{"compound": "Ag2SnF6", "space_group": "P42/mnm", "method": "r2SCAN", "electrons per atom (filled shells, Ag 4d)": 10, "band centre from the valence band top (filled shells, Ag 4d) [eV]": -0.71, "electrons per atom (filled shells, Sn 5s)": 0.5, "band centre from the valence band top (filled shells, Sn 5s) [eV]": -7.96, "electrons per atom (filled shells, Sn 5p)": 0.7, "band centre from the valence band top (filled shells, Sn 5p) [eV]": -5.61}
{"compound": "Cl4I2MnRb2", "space_group": "I4/mmm", "method": "r2SCAN+U+rVV10", "electrons per atom (filled shells, Rb 4p)": 6.0, "band centre from the valence band top (filled shells, Rb 4p) [eV]": -10.11, "electrons per atom (filled shells, Mn 3d)": 5.1, "band centre from the valence band top (filled shells, Mn 3d) [eV]": -4.30, "electrons per atom (filled shells, I 5p)": 5.3, "band centre from the valence band top (filled shells, I 5p) [eV]": -1.38}
{"compound": "lead manganese vanadium oxide (Pb3Mn5V2O16)", "space_group": "P-3m1", "method": "r2SCAN+U", "electrons per atom (filled shells, Pb 6s)": 1.9, "band centre from the valence band top (filled shells, Pb 6s) [eV]": -6.59, "electrons per atom (filled shells, Pb 6p)": 0.8, "band centre from the valence band top (filled shells, Pb 6p) [eV]": -4.42, "electrons per atom (filled shells, Mn 3d)": 4.9, "band centre from the valence band top (filled shells, Mn 3d) [eV]": -4.09}
{"compound": "Al2Ca3O18Se6", "space_group": "R-3c", "method": "r2SCAN", "electrons per atom (filled shells, Al 3p)": 0.7, "band centre from the valence band top (filled shells, Al 3p) [eV]": -4.95, "electrons per atom (filled shells, Se 4p)": 2.1, "band centre from the valence band top (filled shells, Se 4p) [eV]": -4.92, "electrons per atom (filled shells, O 2p)": 5.0, "band centre from the valence band top (filled shells, O 2p) [eV]": -2.78}
{"compound": "CH3CoNa3O7P2", "space_group": "P2_1/m", "method": "r2SCAN+rVV10", "electrons per atom (filled shells, Co 3d)": 7.2, "band centre from the valence band top (filled shells, Co 3d) [eV]": -1.84, "electrons per atom (filled shells, H 1s)": 0.5, "band centre from the valence band top (filled shells, H 1s) [eV]": -6.95, "electrons per atom (filled shells, C 2p)": 3.6, "band centre from the valence band top (filled shells, C 2p) [eV]": -6.29}
{"compound": "Ti-Ir-Ga compound TiIr5Ga4", "space_group": "P4/mmm", "method": "r2SCAN", "electrons per atom (filled shells, Ti 3d)": 2.8, "band centre from the Fermi level (filled shells, Ti 3d) [eV]": -3.71, "electrons per atom (filled shells, Ir 5d)": 8.1, "band centre from the Fermi level (filled shells, Ir 5d) [eV]": -3.74, "electrons per atom (filled shells, Ga 4s)": 1.0, "band centre from the Fermi level (filled shells, Ga 4s) [eV]": -8.65}
{"compound": "As2Ge3Te6", "space_group": "R3m", "method": "r2SCAN+rVV10", "electrons per atom (filled shells, Ge 4s)": 1.8, "band centre from the Fermi level (filled shells, Ge 4s) [eV]": -7.78, "electrons per atom (filled shells, Ge 4p)": 2.3, "band centre from the Fermi level (filled shells, Ge 4p) [eV]": -4.03, "electrons per atom (filled shells, As 4s)": 1.9, "band centre from the Fermi level (filled shells, As 4s) [eV]": -11.12}
{"compound": "Nb-V-Mo compound Nb3V2Mo3", "space_group": "Immm", "method": "r2SCAN", "electrons per atom (filled shells, Nb 4d)": 4.2, "band centre from the Fermi level (filled shells, Nb 4d) [eV]": -2.12, "electrons per atom (filled shells, V 3d)": 3.9, "band centre from the Fermi level (filled shells, V 3d) [eV]": -1.38, "electrons per atom (filled shells, Mo 4d)": 5.3, "band centre from the Fermi level (filled shells, Mo 4d) [eV]": -2.07}
{"compound": "fluorcaphite (Ca4FO12P3Sr)", "method": "r2SCAN", "electrons per atom (filled shells, P 3p)": 1.0, "band centre from the valence band top (filled shells, P 3p) [eV]": -4.61, "electrons per atom (filled shells, O 2p)": 5.1, "band centre from the valence band top (filled shells, O 2p) [eV]": -2.29, "electrons per atom (filled shells, F 2p)": 5.8, "band centre from the valence band top (filled shells, F 2p) [eV]": -2.62}
{"compound": "calcium vanadium fluoride (CaVF4)", "space_group": "C2/c", "method": "r2SCAN+U", "electrons per atom (filled shells, V 3d)": 3.4, "band centre from the valence band top (filled shells, V 3d) [eV]": -0.85, "electrons per atom (filled shells, F 2p)": 5.7, "band centre from the valence band top (filled shells, F 2p) [eV]": -6.17}
{"compound": "Y-Mg-Ni compound YMg3Ni", "space_group": "P2_1/m", "method": "r2SCAN", "electrons per atom (filled shells, Y 4d)": 2.6, "band centre from the Fermi level (filled shells, Y 4d) [eV]": -1.82, "electrons per atom (filled shells, Ni 3d)": 9.0, "band centre from the Fermi level (filled shells, Ni 3d) [eV]": -1.78}
{"compound": "lead mercury technetium oxide (PbHgTc2O8)", "space_group": "R-3m", "method": "r2SCAN", "electrons per atom (filled shells, Tc 4d)": 4.2, "band centre from the valence band top (filled shells, Tc 4d) [eV]": -6.33, "electrons per atom (filled shells, O 2p)": 4.6, "band centre from the valence band top (filled shells, O 2p) [eV]": -4.03}
{"compound": "Sr3Ir4Zn2", "space_group": "C2/m", "method": "r2SCAN", "electrons per atom (filled shells, Ir 5d)": 8.3, "band centre from the Fermi level (filled shells, Ir 5d) [eV]": -2.75, "electrons per atom (filled shells, Zn 3d)": 10, "band centre from the Fermi level (filled shells, Zn 3d) [eV]": -7.43}
{"compound": "thallium silver fluoride (Tl2AgF8)", "space_group": "C2/m", "method": "r2SCAN", "electrons per atom (filled shells, Tl 6s)": 0.6, "band centre from the valence band top (filled shells, Tl 6s) [eV]": -5.95, "electrons per atom (filled shells, Tl 6p)": 0.5, "band centre from the valence band top (filled shells, Tl 6p) [eV]": -3.80, "electrons per atom (filled shells, Ag 4d)": 9.3, "band centre from the valence band top (filled shells, Ag 4d) [eV]": -2.18}
{"compound": "rubidium gallium aluminum chloride (RbGaAl2Cl8)", "space_group": "R-3", "method": "r2SCAN+rVV10", "electrons per atom (filled shells, Cl 3p)": 5.5, "band centre from the valence band top (filled shells, Cl 3p) [eV]": -2.16}
{"compound": "barium gold antimonide (BaAu6Sb2)", "space_group": "P4/mmm", "method": "r2SCAN", "electrons per atom (filled shells, Ba 5p)": 6.0, "band centre from the Fermi level (filled shells, Ba 5p) [eV]": -14.37, "electrons per atom (filled shells, Au 5d)": 9.8, "band centre from the Fermi level (filled shells, Au 5d) [eV]": -4.50, "electrons per atom (filled shells, Sb 5s)": 1.8, "band centre from the Fermi level (filled shells, Sb 5s) [eV]": -9.82}
{"compound": "lithium silver bromide (LiAg3Br4)", "space_group": "I-42m", "method": "r2SCAN+rVV10", "electrons per atom (filled shells, Ag 4d)": 9.9, "band centre from the valence band top (filled shells, Ag 4d) [eV]": -2.18, "electrons per atom (filled shells, Br 4p)": 5.6, "band centre from the valence band top (filled shells, Br 4p) [eV]": -2.66}
{"compound": "Ti-Nb-Ga compound TiNbGa", "space_group": "P6_3/mmc", "method": "r2SCAN", "electrons per atom (filled shells, Ti 3d)": 2.9, "band centre from the Fermi level (filled shells, Ti 3d) [eV]": -1.60, "electrons per atom (filled shells, Nb 4d)": 4.3, "band centre from the Fermi level (filled shells, Nb 4d) [eV]": -1.89, "electrons per atom (filled shells, Ga 4s)": 1.1, "band centre from the Fermi level (filled shells, Ga 4s) [eV]": -7.00}
{"compound": "C9H10ClCuNO3P", "space_group": "P-1", "method": "r2SCAN+rVV10", "electrons per atom (filled shells, C 2p)": 2.7, "band centre from the valence band top (filled shells, C 2p) [eV]": -5.70, "electrons per atom (filled shells, P 3p)": 3.1, "band centre from the valence band top (filled shells, P 3p) [eV]": -3.42, "electrons per atom (filled shells, O 2p)": 4.4, "band centre from the valence band top (filled shells, O 2p) [eV]": -4.77}
{"compound": "BaGa2Sn2", "space_group": "I4/mmm", "method": "r2SCAN", "electrons per atom (filled shells, Sn 5s)": 1.5, "band centre from the Fermi level (filled shells, Sn 5s) [eV]": -7.09, "electrons per atom (filled shells, Sn 5p)": 2.7, "band centre from the Fermi level (filled shells, Sn 5p) [eV]": -2.97}
{"compound": "Y-Sc-Ga compound YSc2Ga6", "space_group": "P6/mmm", "method": "r2SCAN", "electrons per atom (filled shells, Y 4d)": 2.3, "band centre from the Fermi level (filled shells, Y 4d) [eV]": -2.56, "electrons per atom (filled shells, Sc 3d)": 1.9, "band centre from the Fermi level (filled shells, Sc 3d) [eV]": -1.79, "electrons per atom (filled shells, Ga 4s)": 1.0, "band centre from the Fermi level (filled shells, Ga 4s) [eV]": -7.54}
{"compound": "Rh-Pt compound Rh3Pt", "space_group": "C2/m", "method": "r2SCAN", "electrons per atom (filled shells, Rh 4d)": 8.1, "band centre from the Fermi level (filled shells, Rh 4d) [eV]": -3.02, "electrons per atom (filled shells, Pt 5d)": 8.8, "band centre from the Fermi level (filled shells, Pt 5d) [eV]": -4.02}
{"compound": "francium gold selenide (Fr3AuSe2)", "space_group": "R-3c", "method": "r2SCAN+rVV10", "electrons per atom (filled shells, Au 5d)": 9.6, "band centre from the valence band top (filled shells, Au 5d) [eV]": -3.19, "electrons per atom (filled shells, Se 4p)": 5.1, "band centre from the valence band top (filled shells, Se 4p) [eV]": -1.27}
{"compound": "Y-Pt-Zn-Al compound YPt2ZnAl", "space_group": "I-4m2", "method": "r2SCAN", "electrons per atom (filled shells, Al 3p)": 2.4, "band centre from the Fermi level (filled shells, Al 3p) [eV]": -3.98}